DFT results

Q: What does PBEsol+DMFT give for Mn3 Pb1 in P63/mmc, #194?
A: The largest persistent d-electron local moment in the paramagnet is 3.682 μ_B and the largest instantaneous d-shell moment m_inst is 3.797 μ_B.

Task: estimate the optB88-vdW result for Hf3 S3 Se2 Te1 in P3m1, #156 (remark: doubtful: it includes the strain energy of another functional's geometry).
Answer: heat of formation -1.5 eV/atom

Task: estimate the HSEsol result for Zr4CN in Cmmm (+2% biaxial strain in the (010) plane).
Answer: computed energy band gap 0.0 eV

Q: What does PBEsol give for Ag1 Au3 Ti2 in P4mm, #99 (on the lattice of Sc2Au3Ag)?
A: The mean NN distance is 2.849 angstrom and the ⟨dNN⟩ (Ti site, 10-fold coordination) is 2.878 angstrom.